1. Nb2Cu3Sb4 [P63/mmc]: r²SCAN energy of formation -0.05 eV/atom
2. TaW [Fd-3m], (210) surface: r²SCAN work function 4.21 eV
3. FeCo5Ga2 [I4/mmm]: r2SCAN+rVV10 volume 11.4 Å³/atom
4. (110) Sb4(BO4)(PO4)3 surface [Cm]: r2SCAN+rVV10 (remark: perhaps lowered by a distortion) surface energy 0.28 J/m2